First-principles data

| compound | system | functional | result |
|---|---|---|---|
| first TS of the aqueous Si(OH)3-N(CH3)2 + H3PO4 reaction (Si-N bond breaking, cluster model of SiCN) | 3 further explicit waters, etchant at 1 mol/L, associative path; at this point: Si-O forms | ωB97M-V/SMD//B3LYP-D4 | Si-N Wiberg bond order (bond to the leaving group) 0.53; charge of the central Si in Knizia's intrinsic atomic orbital scheme 1.88 e; leaving-nitrogen IAO charge -0.49 e; Si-O Wiberg bond order (forming bond) 0.09 |
| sixth transition state in the aqueous cleavage of the Si-N bond of Si(NHSiH3)3-NH2 (a cluster model of silicon nitride) by HF with H3PO4 | 3 further explicit waters, etchant at 1 mol/L, its parts already together, associative path; at this point: Si-N breaks | ωB97M-V/SMD//B3LYP-D4 | Si-N Wiberg bond order (bond to the leaving group) 0.10; charge of the central Si in Knizia's intrinsic atomic orbital scheme 1.81 e; leaving-nitrogen IAO charge -0.85 e |
| first transition state in the aqueous cleavage of the Si-N bond of Si(OH)2-NH in the ring Si(OH)2NH(SiH2NH)3 (a cluster model of silicon nitride) by H3PO4 | 3 further explicit waters, etchant at 1 mol/L, associative path; at this point: Si-O forms | ωB97M-V/SMD//B3LYP-D4 | Si-N Wiberg bond order (bond to the leaving group) 0.51; charge of the central Si in Knizia's intrinsic atomic orbital scheme 1.84 e; leaving-nitrogen IAO charge -0.94 e; Si-O Wiberg bond order (forming bond) 0.15 |
| the intermediate in the aqueous cleavage of the Si-N bond of Si(NHSiH3)2(NH2)-NH2 (a cluster model of silicon nitride) by water | 3 further explicit waters, in pure water, associative path; at this point: adduct | ωB97M-V/SMD//B3LYP-D4 | Si-N Wiberg bond order (bond to the leaving group) 0.35; charge of the central Si in Knizia's intrinsic atomic orbital scheme 1.72 e; leaving-nitrogen IAO charge -0.77 e; Si-O WBO (newly formed bond) 0.59 |
| second transition state in the aqueous cleavage of the Si-N bond of Si(NH2)2F-NHSiH3 (a cluster model of silicon nitride) by NH2OH (by its O) | 3 further explicit waters, etchant at 1 mol/L, associative path; at this point: H transfer | ωB97M-V/SMD//B3LYP-D4 | Si-N Wiberg bond order (bond to the leaving group) 0.74; charge of the central Si in Knizia's intrinsic atomic orbital scheme 1.79 e; leaving-nitrogen IAO charge -1.18 e |
| first intermediate of Si-N bond cleavage by HF2⁻ in the silicon nitride cluster model Si(NH2)3-NHSi(NH2)3 in aqueous solution | 3 further explicit waters, etchant at 1 mol/L, associative path; at this point: adduct | ωB97M-V/SMD//B3LYP-D4 | Si-N Wiberg bond order (bond to the leaving group) 0.73; charge of the central Si in Knizia's intrinsic atomic orbital scheme 1.76 e; leaving-nitrogen IAO charge -1.19 e; Si-F WBO (newly formed bond) 0.45 |
| third intermediate in the aqueous cleavage of the Si-N bond of SiF3-NHSi(OH)3 (a cluster model of silicon nitride) by HF2⁻ | 3 further explicit waters, etchant at 1 mol/L, associative path; at this point: adduct | ωB97M-V/SMD//B3LYP-D4 | Si-N Wiberg bond order (bond to the leaving group) 0.43; charge of the central Si in Knizia's intrinsic atomic orbital scheme 1.98 e; leaving-nitrogen IAO charge -0.97 e; Si-O WBO (newly formed bond) 0.42 |
| first transition state in the aqueous cleavage of the Si-N bond of Si(OSiH3)(NH2)2-NHSiH3 (a cluster model of silicon oxynitride) by HF with H3O⁺ | 3 further explicit waters, etchant at 1 mol/L, its parts already together, associative path; at this point: Si-F forms and H transfer | ωB97M-V/SMD//B3LYP-D4 | Si-N Wiberg bond order (bond to the leaving group) 0.83; charge of the central Si in Knizia's intrinsic atomic orbital scheme 1.82 e; leaving-nitrogen IAO charge -1.19 e; Si-F Wiberg bond order (forming bond) 0.14 |
| Si(NH2)2(OH)-NHSiH3 cluster model of silicon nitride at the second transition state of H2SO4-mediated Si–N bond hydrolysis in water | 3 further explicit waters, etchant at 1 mol/L, its parts already together, associative path; at this point: H transfer | ωB97M-V/SMD//B3LYP-D4 | Si-N Wiberg bond order (bond to the leaving group) 0.81; charge of the central Si in Knizia's intrinsic atomic orbital scheme 1.79 e; leaving-nitrogen IAO charge -1.18 e |
| first transition state in the aqueous cleavage of the Si-N bond of Si(NH2)F2-NHSiH3 (a cluster model of silicon nitride) by HF with H3O⁺ | 3 further explicit waters, etchant at 1 mol/L, its parts already together, associative path; at this point: Si-O forms and H transfer | ωB97M-V/SMD//B3LYP-D4 | Si-N Wiberg bond order (bond to the leaving group) 0.88; charge of the central Si in Knizia's intrinsic atomic orbital scheme 1.97 e; leaving-nitrogen IAO charge -1.19 e; Si-O Wiberg bond order (forming bond) 0.19 |
| TS2 for cleavage of the Si–N bond of Si(NH2)3–NHSiF3 (silicon nitride cluster model) by aqueous HF | 3 further explicit waters, etchant at 1 mol/L, associative path; at this point: 2 H transfers | ωB97M-V/SMD//B3LYP-D4 | Si-N Wiberg bond order (bond to the leaving group) 0.72; charge of the central Si in Knizia's intrinsic atomic orbital scheme 1.80 e; leaving-nitrogen IAO charge -1.22 e |
| fourth transition state in the aqueous cleavage of the Si-N bond of Si(NH2)F2-N(SiH3)2 (a cluster model of silicon nitride) by F⁻ | 3 further explicit waters, etchant at 1 mol/L, associative path; at this point: Si-N breaks and H transfer | ωB97M-V/SMD//B3LYP-D4 | Si-N Wiberg bond order (bond to the leaving group) 0.35; charge of the central Si in Knizia's intrinsic atomic orbital scheme 1.89 e; leaving-nitrogen IAO charge -1.11 e |
| fourth transition state in the aqueous cleavage of the Si-N bond of SiF3-NHSi(OH)3 (a cluster model of silicon nitride) by HF with H3O⁺ | 3 further explicit waters, etchant at 1 mol/L, its parts already together, associative path; at this point: Si-N breaks and H transfer | ωB97M-V/SMD//B3LYP-D4 | Si-N Wiberg bond order (bond to the leaving group) 0.05; charge of the central Si in Knizia's intrinsic atomic orbital scheme 2.05 e; leaving-nitrogen IAO charge -1.04 e |
| fourth transition state in the aqueous cleavage of the Si-N bond of Si(NH2)F2-NHSiH3 (a cluster model of silicon nitride) by acid hydrolysis with H3O⁺ | 3 further explicit waters, etchant at 1 mol/L, associative path; at this point: Si-O forms | ωB97M-V/SMD//B3LYP-D4 | Si-N Wiberg bond order (bond to the leaving group) 0.48; charge of the central Si in Knizia's intrinsic atomic orbital scheme 1.93 e; leaving-nitrogen IAO charge -0.93 e; Si-O Wiberg bond order (forming bond) 0.08 |
| second transition state in the aqueous cleavage of the Si-N bond of Si(NH2)3-NH2 (a cluster model of silicon nitride) by F⁻ with NH4⁺ | 3 further explicit waters, etchant at 1 mol/L, its parts already together, associative path; at this point: Si-N breaks | ωB97M-V/SMD//B3LYP-D4 | Si-N Wiberg bond order (bond to the leaving group) 0.11; charge of the central Si in Knizia's intrinsic atomic orbital scheme 1.83 e; leaving-nitrogen IAO charge -0.85 e |
| reaction intermediate for Si–N bond cleavage by HF2⁻ in the SiCN cluster model Si(OH)3-NHSi(CH3)3 in aqueous solution | 3 further explicit waters, etchant at 1 mol/L, associative path; at this point: adduct | ωB97M-V/SMD//B3LYP-D4 | Si-N Wiberg bond order (bond to the leaving group) 0.43; charge of the central Si in Knizia's intrinsic atomic orbital scheme 1.89 e; leaving-nitrogen IAO charge -0.93 e; Si-F WBO (newly formed bond) 0.50 |
| Si(NH2)3-NHBH2 (SiBN cluster model) + H2O at TS1 of aqueous Si-N bond cleavage | 3 further explicit waters, in pure water, associative path; at this point: Si-O forms | ωB97M-V/SMD//B3LYP-D4 | Si-N Wiberg bond order (bond to the leaving group) 0.71; charge of the central Si in Knizia's intrinsic atomic orbital scheme 1.76 e; leaving-nitrogen IAO charge -0.95 e; Si-O Wiberg bond order (forming bond) 0.09 |
| the seventh transition state in the aqueous cleavage of the Si-N bond of Si(NH2)2F-NHSiH3 (a cluster model of silicon nitride) by water (helped by H2PO4⁻) | 3 further explicit waters, etchant at 1 mol/L, associative path; at this point: H transfer | ωB97M-V/SMD//B3LYP-D4 | Si-N Wiberg bond order (bond to the leaving group) 0.55; charge of the central Si in Knizia's intrinsic atomic orbital scheme 1.79 e; leaving-nitrogen IAO charge -1.06 e |
| seventh intermediate in the aqueous cleavage of the Si-N bond of Si(NH2)2(OH)-NHSiH3 (a cluster model of silicon nitride) by water (helped by H2PO4⁻) | 3 further explicit waters, etchant at 1 mol/L, associative path; at this point: adduct | ωB97M-V/SMD//B3LYP-D4 | Si-N Wiberg bond order (bond to the leaving group) 0.44; charge of the central Si in Knizia's intrinsic atomic orbital scheme 1.77 e; leaving-nitrogen IAO charge -0.95 e |
| the second intermediate in the aqueous cleavage of the Si-N bond of Si(NH2)3-N(SiH3)2 (a cluster model of silicon nitride) by water (helped by HF) | 3 further explicit waters, etchant at 1 mol/L, associative path; at this point: adduct | ωB97M-V/SMD//B3LYP-D4 | Si-N Wiberg bond order (bond to the leaving group) 0.69; charge of the central Si in Knizia's intrinsic atomic orbital scheme 1.71 e; leaving-nitrogen IAO charge -1.33 e; Si-O WBO (newly formed bond) 0.52 |
| first transition state in the aqueous cleavage of the Si-N bond of Si(OH)3-NH2 (a cluster model of silicon nitride) by water | no further explicit waters, etchant at 1 mol/L, associative path; at this point: Si-O forms and H transfer | ωB97M-V/SMD//B3LYP-D4 | Si-N Wiberg bond order (bond to the leaving group) 0.52; charge of the central Si in Knizia's intrinsic atomic orbital scheme 1.90 e; leaving-nitrogen IAO charge -0.78 e; Si-O Wiberg bond order (forming bond) 0.17 |
| the third intermediate in the aqueous cleavage of the Si-N bond of Si(NH2)2F-NHSiH3 (a cluster model of silicon nitride) by HF2⁻ | 4 further explicit waters, etchant at 1 mol/L, associative path; at this point: adduct | ωB97M-V/SMD//B3LYP-D4 | Si-N Wiberg bond order (bond to the leaving group) 0.58; charge of the central Si in Knizia's intrinsic atomic orbital scheme 1.85 e; leaving-nitrogen IAO charge -1.17 e |
| first intermediate in the aqueous cleavage of the Si-N bond of Si(OH)3-N(SiH3)2 (a cluster model of silicon nitride) by HO2⁻ (keeping its O-O bond) | 3 further explicit waters, etchant at 1 mol/L, associative path; at this point: adduct | ωB97M-V/SMD//B3LYP-D4 | Si-N Wiberg bond order (bond to the leaving group) 0.67; charge of the central Si in Knizia's intrinsic atomic orbital scheme 1.81 e; leaving-nitrogen IAO charge -1.33 e |
| fifth intermediate in the aqueous cleavage of the Si-N bond of Si(NH2)3-N(CH3)SiH3 (a cluster model of SiCN) by water (helped by H3PO4) | 3 further explicit waters, etchant at 1 mol/L, associative path; at this point: adduct | ωB97M-V/SMD//B3LYP-D4 | Si-N Wiberg bond order (bond to the leaving group) 0.65; charge of the central Si in Knizia's intrinsic atomic orbital scheme 1.72 e; leaving-nitrogen IAO charge -1.01 e |